First-principles data

Nb2C (No. 164), at a pressure of 12 GPa
functional: PET-OMAD-S (machine-learned potential)
cell volume per atom: 13.1 Å^3/atom